Calculated properties

DFT-LDA predicts that Y-substituted wurtzite GaN (16.7% cation-site substitution) ((0001)-oriented film at +1% epitaxial strain, biaxial, one Ga40Y8N48 special quasirandom structure, uniform switching through the hexagonal layered (h-BN-type) phase) (remark: the same calculation in r2SCAN+rVV10 missed its lab check; real films switch at far lower fields) has an intrinsic coercive field from the path's steepest slope (forward) of 33.6 MV/cm and an intrinsic coercive field from the path's steepest slope (backward) of 33.8 MV/cm.

r2SCAN meta-GGA gives an O atom (bonded to 2 In and 1 Zn at 1.89 to 2.05 Å) in reduced-density amorphous InGaZnO4 (ρ = 5.53 g cm⁻³) (melt-quench model no. 6, without defects) (remark: such values missed their lab check; a learned potential made the glass) a quadrupole coupling C_Q of ¹⁷O of 4.91 MHz and a field-gradient asymmetry η of 0.36.

RPBE//rev-vdW-DF2 gives RhF3_ads on rhodium (111) (remark: the same calculation in rev-vdW-DF2 missed its lab check on binding energies; some starts fell apart, so it may be short-lived) a harmonic free energy of adsorption at 10 Pa (200 °C) of -1.12 eV, a harmonic free energy of adsorption at 10 Pa (300 °C) of -0.84 eV and a harmonic free energy of adsorption at 10 Pa (400 °C) of -0.57 eV.

r2SCAN meta-GGA predicts that C at a Σ = 19 (116)[1-10] symmetric tilt GB in body-centred cubic Mo (one Mo atom replaced by solute per 0.61 nm² of GB, 2.7 Å from the boundary plane) (remark: this method missed its lab check; the solute relaxes over 1 Å off that site) has a segregation energy from an interstitial site in bulk Mo (negative if bound) of -1.24 eV.

rev-vdW-DF2 gives the band of the wag of SbH2 bonded to Si (mixed with the motion of the slab's own bonds; one mode per cell) at the reacting site after the step SbH3(g) → SbH2* + H* (at two bonded surface atoms (bare Si and bare Si)) on H-terminated Si(110) (apart from the reaction site) (1.3 nm² surface cell) (remark: the product may have lower forms) a harmonic wavenumber of 508 cm-1.

transition-state theory on rev-vdW-DF2//r2SCAN+rVV10 gives (1-ethyl-1,4-cyclohexadiene)(ethylbenzene)ruthenium adsorbed on a full inhibitor layer of butanal (bound by butanal → C4H7O* + ½ H2; 3.8 per nm²) on bare Ru(0001) surface (10 Pa gas pressure, 1.57 nm² cell) (remark: not checked against measurements; with estimated vibrations) a log10 of the equilibrium fractional coverage by the intact molecule, ignoring reactions (250 °C) of -8.6.

r2SCAN+rVV10 predicts that the reaction N-H* + GaMe3 → N-GaMe2* + CH4 (first ligand exchange) on β-Si3N4(0001) bearing 6.0 NH2 groups and 6.0 NH groups per nm² (1.50 nm² supercell) has a length of the new Ga-N bond in the product of 1.82 Å.

r2SCAN meta-GGA predicts that H-decorated O vacancy near the interface of amorphous Al2O3 on amorphous In3GaZn2O8 (d_int = 0.4 Å (in a-In3GaZn2O8, from interface #1)) (remark: one site in one model; shallow levels aren't counted; the passivant doesn't stay bonded at the defect; its depth differs with its charge) has a stable charge across the gap of amorphous In3GaZn2O8 of 3 e.